{"compound": "CuAlSi2As4", "space_group": "I-4", "system": "temperature: 300", "method": "Boltzmann equation in r²SCAN", "lattice thermal conductivity (κxx + κyy + κzz)/3 at room temperature in r2SCAN [W/m-K]": 31.7, "lattice thermal conductivity along the least conductive direction at room temperature (BTE, r2SCAN) [W/m-K]": 30.19, "ratio of largest to smallest principal lattice thermal conductivity at room temperature from the phonon Boltzmann equation at the r²SCAN level": 1.08, "average phonon linewidth-to-frequency ratio at room temperature from the Boltzmann transport equation with r2SCAN [%]": 0.47, "Wigner coherence term as a fraction of the total lattice thermal conductivity at room temperature (r2SCAN, Boltzmann transport) [%]": 0.43}
{"compound": "quadruple perovskite CaCu3Ti4O12", "system": "temperature: 300", "method": "Boltzmann equation in PET-OMat, on a structure that the potential relaxed and DFT didn't", "remark": "without scattering by spins", "average lattice thermal conductivity at room temperature from the Boltzmann transport equation with a machine-learned potential [W/m-K]": 3.91, "phonon thermal conductivity in the direction of highest conductivity at room temperature from Boltzmann transport calculations with an ML potential [W/m-K]": 3.91, "min. principal κL (300 K, BTE, MLIP) [W/m-K]": 3.91, "max-to-min anisotropy ratio of the phonon thermal conductivity at room temperature from BTE calculations with a machine-learned force field": 1.00, "MLIP-BTE average κ_lat at room temperature with no isotope scattering [W/m-K]": 3.93, "phonon thermal conductivity along a at room temperature from the BTE with MLIP force constants [W/m-K]": 3.91}
{"compound": "V2CH", "space_group": "P-3m1", "method": "r2SCAN", "resistivity ρ at 300 K [μΩ cm]": 12.1}
{"compound": "Zr3O", "space_group": "R-3c", "method": "r2SCAN", "ρ(300 K) for 8 nm × 8 nm wire (r2SCAN, SOC-corrected where applicable) [μΩ cm]": 54.9, "electron transport relaxation time τtr at room temperature (Drude model, r2SCAN, incl. any SOC correction) [fs]": 18.7, "phonon contribution to the electrical resistivity at 77 K (Ziman formula) [μΩ cm]": 8.18, "ωp (r2SCAN + SOC correction, if any) [eV]": 2.13, "temperature coefficient of the phonon-limited resistivity at room temperature (r2SCAN, with any spin-orbit correction) [% per K]": 0.373, "ρ_max/ρ_min over directions (r2SCAN, SOC-corrected where applicable)": 2.30}
{"compound": "Sr2LaO3", "space_group": "C2/m", "method": "r²SCAN+rVV10", "E_f [eV per atom]": -3.05}
{"compound": "TaW2B(101) surface", "space_group": "Cmcm", "method": "r2SCAN", "electron work function [eV]": 4.76}
{"compound": "As2SeS2", "space_group": "P21", "method": "r²SCAN+rVV10", "density ρ [g/cc]": 3.83, "decomposition energy ΔEd (compound minus competing phases) [meV/atom]": 14, "cohesive energy Ec [eV per atom]": 3.15}
{"compound": "CsNbO2F2", "space_group": "Pc", "method": "r²SCAN, of the electrons alone, at long wavelengths", "Δn": 0.301, "refractive index (RI)": 1.822}
{"compound": "Ni2AlSi3", "space_group": "I-42d", "method": "r2SCAN", "incompressibility [GPa]": 167}
{"compound": "Tm6SeO12", "space_group": "R-3", "method": "HSE06", "remark": "4f levels left out", "theoretical direct band gap [eV]": 4.31, "theoretical band gap including spin-orbit coupling [eV]": 4.16}
{"compound": "Mn3FeCo4", "space_group": "P4/mmm", "method": "r2SCAN", "theoretical VBM–CBM gap [eV]": 0.00}
{"compound": "Bi4MgO9", "space_group": "P2/c", "method": "r²SCAN with the gap of HSE06, with independent particles", "largest principal refractive index in the long-wavelength limit": 2.33, "oscillator energy in the single-oscillator model of refractive index dispersion [eV]": 5.9}
{"compound": "Be4Sc2CO2N2", "space_group": "I4/mmm", "system": "temperature: 300", "method": "Boltzmann equation in PET-MAD, on a structure that the potential relaxed and DFT didn't", "average lattice thermal conductivity at room temperature from the Boltzmann transport equation with a machine-learned potential [W/m-K]": 27.79, "phonon thermal conductivity in the direction of highest conductivity at room temperature from Boltzmann transport calculations with an ML potential [W/m-K]": 35.98, "min. principal κL (300 K, BTE, MLIP) [W/m-K]": 11.41, "max-to-min anisotropy ratio of the phonon thermal conductivity at room temperature from BTE calculations with a machine-learned force field": 3.15, "MLIP-BTE average κ_lat at room temperature with no isotope scattering [W/m-K]": 27.85, "average phonon linewidth as a percentage of frequency at room temperature from a BTE calculation with a machine learning potential (MLP) [%]": 1.06}
{"compound": "Ba4CoOs2O12(0001) surface", "space_group": "R-3m", "method": "r2SCAN", "electron work function [eV]": 3.41}
{"compound": "LiAgCdSnSe4", "space_group": "I-4", "method": "HSE06", "theoretical VBM–CBM gap [eV]": 1.60}
{"compound": "La2BeO4", "space_group": "P21/c", "method": "HSEsol", "static relative permittivity": 26.4}
{"compound": "MgGe4S2", "space_group": "R-3m", "system": "wavelength: 850, thickness: 1500, diameter: 30, bias: 3, gap: HSE06, bands: hse06, electron mobility: 640, hole mobility: 277", "method": "a photodiode's simulation (drift-diffusion from r²SCAN and HSE06, with an input set by hand)", "remark": "with an input set by hand", "photodiode 3 dB bandwidth [GHz]": 24.06, "quantum efficiency at a wavelength of 850 nm [%]": 94, "bandwidth × quantum efficiency [GHz]": 22.73, "saturation current density J_sat [A/cm²]": 2735.1}
{"compound": "ZnB2Se4(103) surface", "space_group": "I-4", "method": "r²SCAN+rVV10", "surface energy [J m⁻²]": 0.57}
{"compound": "PbNd2S4", "space_group": "I-42d", "system": "(100) surface", "method": "r2SCAN", "remark": "may be polar", "surface energy [J m⁻²]": 0.76}
{"compound": "Zn4Ga3B3O13(221) surface", "space_group": "P-43n", "method": "r2SCAN", "remark": "may be polar", "surface energy [J m⁻²]": 1.39}
{"compound": "Pd2Zn", "space_group": "I4/mmm", "method": "LDA", "incompressibility [GPa]": 200}
{"compound": "Ho2Ir", "space_group": "Pnma", "method": "r2SCAN", "remark": "4f moments left out", "net magnetization [μB/atom]": 0.00}
{"compound": "KAuH3", "space_group": "P4/mbm", "method": "r²SCAN+rVV10", "shear modulus of elasticity [GPa]": 15, "Young's modulus (Y) [GPa]": 36}
{"compound": "Nb3O5F4", "space_group": "C2/m", "method": "r²SCAN+rVV10, from the Fermi surface", "mean plasma frequency [eV]": 2.96}